r2SCAN predicts that TiSi deposited on Ga2AsSb(001) has an interfacial energy γ of 0.86 J/m2.